antipolar orthorhombic (Pbca) HfO2 with La on 6.25% of the cation sites and compensating vacancies on 1.56% of the O sites, with the dopants filling adjacent cation planes in turn, normal to the polar phase's c axis, Hf₃₀La₂O₆₃ supercell, zero stress / PBEsol (remark: not checked against measurements) / minimum pseudocubic lattice parameter 5.026 Å / middle pseudocubic lattice parameter 5.082 Å / pseudocubic long-axis length 5.239 Å
the gas-phase reaction AlHI2 → AlHI + I / a collision-limit estimate on ωB97M-V//PBE0-D3(BJ) with Lindemann falloff (remark: not checked against measurements) / log10(k_max / s⁻¹) at 300 °C in 100 Pa N₂, with k_max an upper bound on the rate constant -17.5
clean (0001) facet of Ru, reaction Hf(MeCp)2Me(OMe) → Hf(MeCp)2(OMe)* + Me* (Hf(MeCp)2Me(OMe) = methoxo(methyl)bis(methylcyclopentadienyl)hafnium) at a full inhibitor layer of acetic acid (bound by AcOH → C2H3O2* + ½ H2; 7.6 per nm²), at a gas pressure of 10 Pa, in a 1.57 nm² simulation cell / transition-state theory on r²SCAN+rVV10 (remark: not checked against measurements; a surface atom is drawn up, over an unknown barrier; from a constrained structure, not a true saddle; the final products' energy is unknown; with estimated vibrations) / log10 of the net rate per site in s⁻¹ at 150 °C, ignoring competing reactions -62.1 / log10 of the net rate per site in s⁻¹ at 250 °C, ignoring competing reactions -51.1 / log10 of the net rate per site in s⁻¹ at 350 °C, ignoring competing reactions -43.6
Ag in place of one Al atom 2.3 Å below the Al-terminated θ-CuAl2(001) surface / rev-vdW-DF2 (remark: this method missed its lab check on pure metals) / substitutional energy of Ag at the Al site (μ_Ag and μ_Al from the pure solids) 0.42 eV / segregation energy ΔE_seg referenced to a like site 4.7 Å beneath the surface (negative values favour this site) 0.03 eV
oxygen-vacancy–sulfur complex near the interface of an amorphous Al₂O₃ film on amorphous InGaZn₄O₇, in the amorphous Al₂O₃, 0.2 Å away from interface 1 / r2SCAN (remark: one site in one model; the glass itself may hold the carrier; the same calculation in HSE06 missed its lab check) / (+2/0) charge transition level above the VBM of amorphous InGaZn₄O₇ 0.38 eV
4H-SiC in No. 186, nearest-neighbor Oᵢ–Oᵢ pair, 4H polytype, charge +1, spin 1/2, about Cs symmetry, nucleus: Si with 4 C at 1.81 to 1.89 Å, 1.81 Å from the atom with the most spin, mean of 2 alike / HSE06 (remark: this charge is never the stable one) / spin-up minus spin-down electron count in the atom's Voronoi cell 0.006 electrons / s-orbital spin population in the atom's PAW sphere -0.003 electrons / PAW-sphere p spin population of the atom -0.011 electrons / integrated d spin density inside the atomic PAW sphere 0.011 electrons
Si(100)-(2×1) with two H per dimer, one on each dimer atom, reaction TiI4 → TiI3* + I* (opening one of the surface's Si-Si bonds), slab cell with a surface area of 1.18 nm² / optB88-vdW//r²SCAN+rVV10 (remark: not checked against measurements) / E(adsorbed products) − E(separated reactants) 0.33 eV
Hf substituting for one Ni atom at a depth of 0.2 Å in Al/Ni-terminated NiAl(110) / BEEF-vdW on rescaled rev-vdW-DF2 geometries (remark: the same calculation in rev-vdW-DF2 missed its lab check on pure metals; run without spin, though it may be magnetic) / Hf_Ni defect formation energy (μ_Hf from solid Hf, μ_Ni from ferromagnetic bulk Ni) 1.36 eV / segregation energy ΔE_seg referenced to a like site 4.2 Å beneath the surface (negative values favour this site) -1.06 eV
gallium nitride GaN, nearest-neighbor As_N–V_N pair, charge +3, atom: As with 4 Ga at 2.24 to 2.32 Å, part of the defect / HSE06 ΔSCF on r²SCAN geometries (remark: such values missed their lab check) / As 3d core-level binding energy shift relative to substitutional As on the Ga site in charge state +2 -3.63 eV
Hg solute atom at the [001] symmetric tilt Σ5 (210) grain boundary in face-centred cubic Al, Al substitutional site, 2.0 Å off the boundary plane, 1 solute/0.89 nm² / r2SCAN (remark: this method missed its lab check) / segregation energy ΔE_seg from a bulk Al substitutional site (negative if bound) -0.44 eV
IrH → Ir + H (gas phase) / B2GP-PLYP-D3(BJ)//ωB97X-D3(BJ) (remark: not checked against measurements; includes a large, rough spin-orbit shift) / bond cleavage energy at 0 K 2.95 eV
aqueous-phase reaction between NH₂OH and GeH₂(GeH₃)₂ forming GeH₂(GeH₃)(ONH₂) and GeH₄, in pure water, 1 M undissociated molecules, continuum solvation only / DLPNO-CCSD(T)/CBS//B3LYP-D4 plus ωB97M-V/SMD solvation (remark: checked against only a few measurements) / Gibbs free energy change for the reaction at 25 °C 19.6 kJ mol⁻¹